Relaxed structures from a DFT study of these cases, among others:
- the reaction 1/2 S2(g) → S(surface) on initially bare Ru(10-10), after adsorbing 1.1 S per nm²
- the reaction S(g) → S(surface) on initially bare Ru(10-10), after adsorbing 1.1 S per nm²
- the reaction H2S(g) → S(surface) + H2(g) on initially bare Ru(10-10), after adsorbing 1.1 S per nm²
- the removal of one surface atom as Ru(g) on initially bare Ru(10-10), after adsorbing 1.1 S per nm²
- the removal of one surface atom as Ru(g) on bare Ru(10-10)
- the reaction 1/2 S2(g) → S(surface) on initially bare Ru(10-10), after adsorbing 2.2 S per nm²
- the reaction S(g) → S(surface) on initially bare Ru(10-10), after adsorbing 2.2 S per nm²
- the reaction H2S(g) → S(surface) + H2(g) on initially bare Ru(10-10), after adsorbing 2.2 S per nm²

They can include metastable forms and reference structures, such as a clean host or a free molecule. Learned potentials proposed many of the starting structures, and made any amorphous part.

The surface at one coverage (Ru64S, net moment 1.4 μB), relaxed in r2SCAN+rVV10 with the first 16 atoms held:
65
Lattice="10.788 0 0 0 8.5036 0 0 0 27" pbc="T T F"
Ru 0 1.063 2
Ru 2.697 1.063 2
Ru 5.394 1.063 2
Ru 8.091 1.063 2
Ru 0 5.315 2
Ru 2.697 5.315 2
Ru 5.394 5.315 2
Ru 8.091 5.315 2
Ru 1.349 3.189 2.779
Ru 4.045 3.189 2.779
Ru 6.742 3.189 2.779
Ru 9.44 3.189 2.779
Ru 1.349 7.441 2.779
Ru 4.045 7.441 2.779
Ru 6.742 7.441 2.779
Ru 9.44 7.441 2.779
Ru 1.349 1.063 4.272
Ru 4.049 1.063 4.273
Ru 6.738 1.063 4.273
Ru 9.439 1.063 4.272
Ru 1.345 5.315 4.265
Ru 4.05 5.315 4.276
Ru 6.737 5.315 4.276
Ru 9.442 5.315 4.265
Ru 0 3.189 5.048
Ru 2.7 3.187 5.047
Ru 8.088 3.187 5.047
Ru 0 7.44 5.048
Ru 2.7 7.442 5.047
Ru 8.088 7.442 5.047
Ru 5.394 3.189 5.06
Ru 5.394 7.44 5.06
Ru 0 1.063 6.644
Ru 2.684 5.315 6.627
Ru 8.104 5.315 6.627
Ru 2.702 1.063 6.653
Ru 5.394 1.063 6.661
Ru 8.086 1.063 6.653
Ru 0 5.315 6.656
Ru 5.394 5.315 6.653
Ru 1.351 3.189 7.415
Ru 4.032 3.2 7.434
Ru 6.755 3.2 7.434
Ru 9.437 3.189 7.415
Ru 1.351 7.44 7.415
Ru 4.033 7.43 7.434
Ru 6.755 7.43 7.434
Ru 9.437 7.441 7.415
Ru 1.337 1.063 8.953
Ru 4.06 1.063 8.959
Ru 6.728 1.063 8.959
Ru 9.451 1.063 8.953
Ru 1.356 5.315 8.955
Ru 4.006 5.315 8.972
Ru 6.782 5.315 8.971
Ru 9.433 5.315 8.955
Ru 0 3.202 9.633
Ru 2.663 3.152 9.648
Ru 8.125 3.152 9.648
Ru 0 7.428 9.633
Ru 2.663 7.477 9.648
Ru 8.124 7.477 9.648
Ru 5.394 3.18 9.676
Ru 5.394 7.45 9.676
S 5.394 5.315 10.857

The surface at one coverage (Ru64S2), relaxed in r2SCAN+rVV10 with the first 16 atoms held:
66
Lattice="10.788 0 0 0 8.5036 0 0 0 27" pbc="T T F"
Ru 0 1.063 2
Ru 2.697 1.063 2
Ru 5.394 1.063 2
Ru 8.091 1.063 2
Ru 0 5.315 2
Ru 2.697 5.315 2
Ru 5.394 5.315 2
Ru 8.091 5.315 2
Ru 1.349 3.189 2.779
Ru 4.045 3.189 2.779
Ru 6.742 3.189 2.779
Ru 9.44 3.189 2.779
Ru 1.349 7.441 2.779
Ru 4.045 7.441 2.779
Ru 6.742 7.441 2.779
Ru 9.44 7.441 2.779
Ru 1.35 1.063 4.269
Ru 4.046 1.063 4.279
Ru 6.737 1.063 4.278
Ru 9.442 1.063 4.267
Ru 1.353 5.315 4.278
Ru 4.044 5.315 4.279
Ru 6.74 5.315 4.269
Ru 9.436 5.315 4.267
Ru 0.003 3.187 5.049
Ru 8.088 3.191 5.049
Ru 0.003 7.443 5.049
Ru 8.088 7.439 5.049
Ru 2.699 3.191 5.058
Ru 5.392 3.187 5.058
Ru 2.699 7.439 5.058
Ru 5.392 7.443 5.058
Ru 2.686 1.063 6.635
Ru 8.103 1.063 6.623
Ru 5.405 5.315 6.635
Ru 10.776 5.315 6.623
Ru 0.005 1.063 6.658
Ru 5.388 1.063 6.655
Ru 2.703 5.315 6.655
Ru 8.086 5.315 6.658
Ru 1.339 3.198 7.427
Ru 4.045 3.189 7.45
Ru 6.752 3.179 7.427
Ru 9.439 3.189 7.411
Ru 1.339 7.431 7.427
Ru 4.045 7.441 7.45
Ru 9.439 7.441 7.411
Ru 6.752 7.45 7.427
Ru 9.426 1.063 8.95
Ru 9.453 5.315 8.95
Ru 1.367 1.063 8.959
Ru 4.003 1.063 8.977
Ru 6.794 1.063 8.962
Ru 1.297 5.315 8.962
Ru 4.088 5.315 8.977
Ru 6.725 5.315 8.959
Ru 10.758 3.147 9.639
Ru 8.121 3.23 9.639
Ru 8.121 7.399 9.639
Ru 10.758 7.482 9.639
Ru 2.661 3.205 9.681
Ru 5.43 3.173 9.681
Ru 2.661 7.425 9.681
Ru 5.43 7.457 9.681
S 5.399 1.063 10.86
S 2.692 5.315 10.86

The surface at one coverage (Ru64S4), relaxed in r2SCAN+rVV10 with the first 16 atoms held:
68
Lattice="10.788 0 0 0 8.5036 0 0 0 27" pbc="T T F"
Ru 0 1.063 2
Ru 2.697 1.063 2
Ru 5.394 1.063 2
Ru 8.091 1.063 2
Ru 0 5.315 2
Ru 2.697 5.315 2
Ru 5.394 5.315 2
Ru 8.091 5.315 2
Ru 1.349 3.189 2.779
Ru 4.045 3.189 2.779
Ru 6.742 3.189 2.779
Ru 9.44 3.189 2.779
Ru 1.349 7.441 2.779
Ru 4.045 7.441 2.779
Ru 6.742 7.441 2.779
Ru 9.44 7.441 2.779
Ru 1.346 1.063 4.278
Ru 4.047 1.063 4.278
Ru 6.74 1.063 4.278
Ru 9.441 1.063 4.278
Ru 1.35 5.315 4.278
Ru 4.043 5.315 4.278
Ru 6.744 5.315 4.278
Ru 9.437 5.315 4.278
Ru 0 3.185 5.058
Ru 2.697 3.193 5.058
Ru 5.394 3.185 5.058
Ru 8.091 3.193 5.058
Ru 0 7.445 5.058
Ru 2.697 7.437 5.058
Ru 5.394 7.445 5.058
Ru 8.091 7.437 5.058
Ru 2.697 1.063 6.606
Ru 8.091 1.063 6.606
Ru 0 5.315 6.606
Ru 5.394 5.315 6.606
Ru 0 1.063 6.659
Ru 5.394 1.063 6.659
Ru 2.697 5.315 6.659
Ru 8.091 5.315 6.659
Ru 1.348 3.189 7.433
Ru 4.045 3.189 7.433
Ru 6.742 3.189 7.433
Ru 9.439 3.189 7.433
Ru 1.348 7.441 7.433
Ru 4.045 7.441 7.433
Ru 6.742 7.441 7.433
Ru 9.439 7.441 7.433
Ru 1.404 1.063 8.963
Ru 3.99 1.063 8.963
Ru 6.798 1.063 8.963
Ru 9.384 1.063 8.963
Ru 1.293 5.315 8.963
Ru 4.101 5.315 8.963
Ru 6.687 5.315 8.963
Ru 9.495 5.315 8.963
Ru 0 3.146 9.68
Ru 5.394 3.146 9.68
Ru 2.697 3.231 9.68
Ru 8.091 3.231 9.68
Ru 2.697 7.398 9.68
Ru 8.091 7.398 9.68
Ru 0 7.483 9.68
Ru 5.394 7.483 9.68
S 0 1.063 10.855
S 5.394 1.063 10.855
S 2.697 5.315 10.855
S 8.091 5.315 10.855

The surface at one coverage (Ru64S6, net moment 2.2 μB), relaxed in r2SCAN+rVV10 with the first 16 atoms held:
70
Lattice="10.788 0 0 0 8.5036 0 0 0 27" pbc="T T F"
Ru 0 1.063 2
Ru 2.697 1.063 2
Ru 5.394 1.063 2
Ru 8.091 1.063 2
Ru 0 5.315 2
Ru 2.697 5.315 2
Ru 5.394 5.315 2
Ru 8.091 5.315 2
Ru 1.349 3.189 2.779
Ru 4.045 3.189 2.779
Ru 6.742 3.189 2.779
Ru 9.44 3.189 2.779
Ru 1.349 7.441 2.779
Ru 4.045 7.441 2.779
Ru 6.742 7.441 2.779
Ru 9.44 7.441 2.779
Ru 1.347 1.068 4.272
Ru 4.047 1.058 4.272
Ru 6.75 1.062 4.275
Ru 9.431 1.064 4.275
Ru 1.347 5.319 4.272
Ru 4.047 5.31 4.272
Ru 6.75 5.314 4.275
Ru 9.431 5.316 4.275
Ru 2.697 3.189 5.064
Ru 5.397 3.186 5.052
Ru 8.091 3.189 5.06
Ru 10.785 3.192 5.052
Ru 2.697 7.441 5.064
Ru 5.397 7.438 5.052
Ru 8.091 7.441 5.06
Ru 10.785 7.444 5.052
Ru 0.009 1.071 6.628
Ru 5.385 1.055 6.628
Ru 0.009 5.323 6.628
Ru 5.385 5.307 6.628
Ru 2.697 1.063 6.653
Ru 8.091 1.063 6.655
Ru 2.697 5.315 6.653
Ru 8.091 5.315 6.655
Ru 1.345 3.207 7.417
Ru 4.049 3.171 7.417
Ru 6.726 3.191 7.427
Ru 9.456 3.186 7.427
Ru 4.049 7.423 7.417
Ru 6.726 7.443 7.427
Ru 9.456 7.438 7.427
Ru 1.345 7.459 7.417
Ru 1.332 1.063 8.946
Ru 4.062 1.063 8.946
Ru 6.747 1.066 8.943
Ru 9.435 1.059 8.943
Ru 1.332 5.315 8.946
Ru 4.062 5.315 8.946
Ru 6.747 5.318 8.943
Ru 9.435 5.311 8.943
Ru 0.021 3.22 9.707
Ru 2.697 3.189 9.746
Ru 5.373 3.158 9.707
Ru 8.091 3.189 9.715
Ru 2.697 7.441 9.746
Ru 5.373 7.41 9.707
Ru 8.091 7.441 9.715
Ru 0.021 7.472 9.707
S 8.091 1.063 10.863
S 8.091 5.315 10.863
S 4.119 0.203 11.102
S 1.275 1.923 11.102
S 4.119 4.455 11.102
S 1.275 6.175 11.102

The surface at one coverage (Ru64S8), relaxed in r2SCAN+rVV10 with the first 16 atoms held:
72
Lattice="10.788 0 0 0 8.5036 0 0 0 27" pbc="T T F"
Ru 0 1.063 2
Ru 2.697 1.063 2
Ru 5.394 1.063 2
Ru 8.091 1.063 2
Ru 0 5.315 2
Ru 2.697 5.315 2
Ru 5.394 5.315 2
Ru 8.091 5.315 2
Ru 1.349 3.189 2.779
Ru 4.045 3.189 2.779
Ru 6.742 3.189 2.779
Ru 9.44 3.189 2.779
Ru 1.349 7.441 2.779
Ru 4.045 7.441 2.779
Ru 6.742 7.441 2.779
Ru 9.44 7.441 2.779
Ru 1.348 1.059 4.267
Ru 4.045 1.067 4.266
Ru 6.742 1.059 4.267
Ru 9.439 1.067 4.266
Ru 1.348 5.311 4.267
Ru 4.045 5.319 4.266
Ru 6.742 5.311 4.267
Ru 9.439 5.319 4.266
Ru 0 3.189 5.05
Ru 2.697 3.189 5.05
Ru 5.394 3.189 5.05
Ru 8.091 3.189 5.05
Ru 0 7.441 5.05
Ru 2.697 7.441 5.05
Ru 5.394 7.441 5.05
Ru 8.091 7.441 5.05
Ru 0 1.063 6.646
Ru 2.697 1.063 6.646
Ru 5.394 1.063 6.646
Ru 8.091 1.063 6.646
Ru 0 5.315 6.646
Ru 2.697 5.315 6.646
Ru 5.394 5.315 6.646
Ru 8.091 5.315 6.646
Ru 1.348 3.166 7.419
Ru 4.045 3.212 7.419
Ru 6.742 3.166 7.419
Ru 9.439 3.212 7.419
Ru 1.348 7.418 7.419
Ru 6.742 7.418 7.419
Ru 4.045 7.464 7.419
Ru 9.439 7.464 7.419
Ru 1.348 1.066 8.944
Ru 4.045 1.06 8.944
Ru 6.742 1.066 8.944
Ru 9.44 1.06 8.944
Ru 1.348 5.318 8.944
Ru 4.045 5.312 8.944
Ru 6.742 5.318 8.944
Ru 9.44 5.312 8.944
Ru 0 3.189 9.729
Ru 2.697 3.189 9.729
Ru 5.394 3.189 9.729
Ru 8.091 3.189 9.729
Ru 0 7.441 9.729
Ru 2.697 7.441 9.729
Ru 5.394 7.441 9.729
Ru 8.091 7.441 9.729
S 1.348 0.191 11.109
S 6.742 0.191 11.109
S 4.045 1.936 11.109
S 9.439 1.935 11.109
S 1.348 4.443 11.109
S 6.742 4.442 11.109
S 4.045 6.187 11.109
S 9.44 6.187 11.109

The surface at one coverage (Ru64S12), relaxed in r2SCAN+rVV10 with the first 16 atoms held:
76
Lattice="10.788 0 0 0 8.5036 0 0 0 27" pbc="T T F"
Ru 0 1.063 2
Ru 2.697 1.063 2
Ru 5.394 1.063 2
Ru 8.091 1.063 2
Ru 0 5.315 2
Ru 2.697 5.315 2
Ru 5.394 5.315 2
Ru 8.091 5.315 2
Ru 1.349 3.189 2.779
Ru 4.045 3.189 2.779
Ru 6.742 3.189 2.779
Ru 9.44 3.189 2.779
Ru 1.349 7.441 2.779
Ru 4.045 7.441 2.779
Ru 6.742 7.441 2.779
Ru 9.44 7.441 2.779
Ru 6.742 1.059 4.245
Ru 1.349 1.072 4.265
Ru 4.043 1.065 4.268
Ru 9.442 1.065 4.268
Ru 1.349 5.309 4.276
Ru 4.031 5.315 4.279
Ru 6.742 5.311 4.252
Ru 9.454 5.314 4.279
Ru 5.39 3.18 5.05
Ru 8.095 3.18 5.05
Ru 0.01 3.189 5.06
Ru 2.687 3.189 5.06
Ru 0.016 7.442 5.075
Ru 2.681 7.442 5.075
Ru 5.396 7.439 5.077
Ru 8.089 7.439 5.077
Ru 2.702 1.084 6.634
Ru 5.421 1.07 6.631
Ru 8.064 1.07 6.631
Ru 10.783 1.084 6.634
Ru 2.72 5.318 6.624
Ru 5.406 5.276 6.624
Ru 8.079 5.276 6.624
Ru 10.765 5.318 6.624
Ru 4.035 7.448 7.336
Ru 9.45 7.448 7.336
Ru 4.054 3.169 7.42
Ru 6.742 3.16 7.418
Ru 9.431 3.169 7.42
Ru 1.348 7.436 7.371
Ru 6.742 7.42 7.417
Ru 1.349 3.288 7.48
Ru 1.348 1.13 8.895
Ru 4.046 1.062 8.913
Ru 9.439 1.062 8.914
Ru 3.98 5.292 8.904
Ru 6.742 5.306 8.945
Ru 9.505 5.292 8.904
Ru 6.742 1.075 8.966
S 5.185 7.201 9.317
S 8.299 7.2 9.317
Ru 1.349 5.517 9.366
Ru 2.719 3.126 9.772
Ru 10.766 3.126 9.773
Ru 5.414 3.161 9.772
Ru 8.071 3.161 9.772
S 1.349 7.693 10
S 3.015 5.099 10.923
S 10.47 5.099 10.923
Ru 2.731 0.743 11.135
Ru 10.755 0.743 11.135
S 6.743 4.531 11.092
Ru 5.347 8.411 11.193
Ru 8.138 8.411 11.193
S 4.687 2.014 11.64
S 8.799 2.014 11.638
S 1.349 2.454 11.746
S 6.743 7.311 12.516
S 3.593 7.734 12.541
S 9.892 7.734 12.541

The surface at one coverage (Ru64S16), relaxed in r2SCAN+rVV10 with the first 16 atoms held:
80
Lattice="10.788 0 0 0 8.5036 0 0 0 27" pbc="T T F"
Ru 0 1.063 2
Ru 2.697 1.063 2
Ru 5.394 1.063 2
Ru 8.091 1.063 2
Ru 0 5.315 2
Ru 2.697 5.315 2
Ru 5.394 5.315 2
Ru 8.091 5.315 2
Ru 1.349 3.189 2.779
Ru 4.045 3.189 2.779
Ru 6.742 3.189 2.779
Ru 9.44 3.189 2.779
Ru 1.349 7.441 2.779
Ru 4.045 7.441 2.779
Ru 6.742 7.441 2.779
Ru 9.44 7.441 2.779
Ru 4.05 5.309 4.249
Ru 1.357 1.057 4.275
Ru 4.048 1.064 4.271
Ru 6.749 1.063 4.277
Ru 9.442 1.06 4.268
Ru 1.329 5.312 4.273
Ru 6.765 5.313 4.273
Ru 9.441 5.32 4.28
Ru 2.694 7.438 5.042
Ru 5.41 7.442 5.034
Ru 2.692 3.193 5.07
Ru 5.398 3.195 5.059
Ru 8.115 3.191 5.082
Ru 10.77 3.185 5.064
Ru 8.107 7.445 5.07
Ru 10.781 7.441 5.069
Ru 2.652 1.047 6.576
Ru 5.415 1.071 6.587
Ru 0.01 5.327 6.633
Ru 2.701 5.329 6.617
Ru 5.37 5.333 6.61
Ru 8.077 5.331 6.634
Ru 10.751 1.044 6.68
Ru 8.105 1.055 6.678
Ru 1.323 3.174 7.325
Ru 6.746 3.196 7.328
Ru 4.04 7.431 7.347
Ru 4.018 3.177 7.407
Ru 9.435 3.219 7.415
Ru 1.341 7.447 7.424
Ru 6.751 7.475 7.397
Ru 9.442 7.4 7.479
S 4.209 0.697 8.747
Ru 6.74 1.11 8.938
Ru 4.052 5.239 8.937
Ru 1.318 5.317 8.905
Ru 6.81 5.394 8.893
Ru 9.538 1.045 9.006
Ru 1.361 1.118 8.969
S 2.438 3.288 9.329
S 5.635 3.486 9.334
Ru 9.422 5.213 9.298
Ru 2.74 7.404 9.691
Ru 5.399 7.452 9.712
S 8.841 3.004 9.826
Ru 0.133 7.495 9.912
Ru 8.048 7.58 9.884
S 0.288 5.396 10.88
S 7.801 5.571 10.919
S 1.675 0.298 11.093
S 4.097 6.115 11.063
S 6.487 0.259 11.216
Ru 6.509 2.583 11.32
S 9.473 8.352 11.555
Ru 9.371 2.151 11.847
S 4.482 2.518 12.326
Ru 4.345 4.65 12.75
S 0.483 2.312 12.921
Ru 0.454 4.505 12.906
Ru 7.762 4.561 12.91
S 7.687 2.333 13.303
S 2.42 4.924 13.793
S 9.529 5.454 13.886
S 5.991 5.336 13.996
